Simulation summary

Pd7Se2 (space group P21/c), (010) surface, 8.0 Å film | DFT (r2SCAN) | density of states within about 0.2 eV of the Fermi level: 0.615 states/eV per atom
dichromium carbide (space group P-3m1), (10-10) facet, d_slab = 9.7 Å | DFT-PBE (remark: doubtful) | density of states within about 0.2 eV of the Fermi level: 0.896 states/eV per atom
MnCo (space group P-6m2), (11-20) facet, d_slab = 7.3 Å | WC (remark: doubtful) | density of states within about 0.2 eV of the Fermi level: 1.990 states/eV per atom
TiW (space group Cmmm), (010) facet, d_slab = 9.1 Å | PBE+rVV10L | density of states within about 0.2 eV of the Fermi level: 1.485 states/eV per atom
Cu3Se2 (space group P-42_1m) | DFT-PBEsol | density of states within about 0.2 eV of the Fermi level: 0.847 states/eV per atom
Rh3Al (space group P6_3/mmc) | DFT (r2SCAN) | density of states within about 0.2 eV of the Fermi level: 0.735 states/eV per atom
TaNbW2 (space group C2/c) | DFT-PBE | density of states within about 0.2 eV of the Fermi level: 0.750 states/eV per atom
B27 titanium monosilicide, (100) facet, d_slab = 12.9 Å | DFT-PBE | density of states within about 0.2 eV of the Fermi level: 0.525 states/eV per atom
Ti2MoAl (space group Fm-3m), (110) facet, d_slab = 4.4 Å | DFT-PBE | density of states within about 0.2 eV of the Fermi level: 1.540 states/eV per atom
NbMo (space group Pm-3m), (110) facet, d_slab = 11.4 Å | DFT-PBE | density of states within about 0.2 eV of the Fermi level: 0.862 states/eV per atom
PdAu (space group P2/m), (001) facet, d_slab = 18.4 Å | DFT-PBEsol (remark: doubtful) | density of states within about 0.2 eV of the Fermi level: 0.746 states/eV per atom
TiAu4 (space group I4/m), (001) surface, 7.9 Å film | DFT-PBEsol | density of states within about 0.2 eV of the Fermi level: 0.636 states/eV per atom
NbWS4 (space group Pm), two-dimensional (2D) nanosheet, 4 layers thick | optB88-vdW | density of states within about 0.2 eV of the Fermi level: 0.488 states/eV per atom
Sc2PtZn (space group Fm-3m), (110) surface, 9.3 Å film | DFT (LDA) | density of states within about 0.2 eV of the Fermi level: 0.784 states/eV per atom
monoclinic tantalum(IV) telluride (space group C2/m), two-dimensional (2D) nanosheet, 1 ML | rev-vdW-DF2 (remark: doubtful) | density of states within about 0.2 eV of the Fermi level: 0.556 states/eV per atom
Ti2Ag (space group I4/mmm), (001) facet, d_slab = 11.8 Å | PBE+rVV10L | density of states within about 0.2 eV of the Fermi level: 1.579 states/eV per atom
Ru5Rh2 (space group C2/m), (100) surface, 4.4 Å film | DFT-PBEsol | density of states within about 0.2 eV of the Fermi level: 1.523 states/eV per atom
Pt3Se4Te2 (space group P3m1), two-dimensional (2D) nanosheet, 2 layers thick | DFT (r2SCAN) | density of states within about 0.2 eV of the Fermi level: 0.261 states/eV per atom
MgPt2Al, thin film exposing the (001) face, slab thickness of about 10 Å, indexed in the ordered cell, Mg atoms nearest the surface replaced with Cd | LDA+SOC (remark: doubtful) | density of states within about 0.2 eV of the Fermi level: 0.404 states/eV per atom
HfZrTi2N2 (space group Cmmm), (100) surface, 3.5 Å film | DFT (r2SCAN) | density of states within about 0.2 eV of the Fermi level: 0.762 states/eV per atom
PtCu (space group P4mm), (110) surface, 5.8 Å film | DFT-PBE | density of states within about 0.2 eV of the Fermi level: 0.909 states/eV per atom
HfTaSe4 (space group P2/m), two-dimensional (2D) nanosheet, 3 layers thick | DFT (LDA) | density of states within about 0.2 eV of the Fermi level: 0.384 states/eV per atom
zinc-blende TlBi | DFT (r2SCAN) | density of states within about 0.2 eV of the Fermi level: 0.215 states/eV per atom | mean Fermi velocity: 6.881 10⁵ m/s
LaCoSi (space group P4/nmm), (100) facet, d_slab = 8.0 Å | DFT (LDA) | density of states within about 0.2 eV of the Fermi level: 0.573 states/eV per atom
ZrTiC2 (space group Pmmn), (010) surface, 6.8 Å film | DFT (r2SCAN) | density of states within about 0.2 eV of the Fermi level: 0.158 states/eV per atom
CoNi2Si6 (space group I4/mmm), (100) facet, d_slab = 5.7 Å | DFT (r2SCAN) | density of states within about 0.2 eV of the Fermi level: 0.514 states/eV per atom
Ru3Co (space group C2/m), (001) facet, d_slab = 4.6 Å | DFT (r2SCAN) | density of states within about 0.2 eV of the Fermi level: 1.397 states/eV per atom
PdTa2S4Se2 (space group Cm), two-dimensional (2D) nanosheet, 1 ML | PBE+D3(BJ) | density of states within about 0.2 eV of the Fermi level: 0.151 states/eV per atom
NbRu2Ti (space group Fm-3m), (110) facet, d_slab = 6.6 Å | DFT (r2SCAN) (remark: doubtful) | density of states within about 0.2 eV of the Fermi level: 0.669 states/eV per atom
α-Sr2VO4 (space group I4/mmm), (001) surface, 12.6 Å film | AM05 | density of states within about 0.2 eV of the Fermi level: 0.362 states/eV per atom | spin polarisation near the Fermi level: 84.34 % | largest spin moment on one atom: 0.662 μB
MoFe2B4 (space group Immm) | BLYP | density of states within about 0.2 eV of the Fermi level: 0.535 states/eV per atom | spin polarisation near the Fermi level: -63.22 % | largest spin moment on one atom: 0.703 μB
Ga3NSb2 (space group I-4m2), (100) surface, 5.8 Å film | RPBE | density of states within about 0.2 eV of the Fermi level: 0.220 states/eV per atom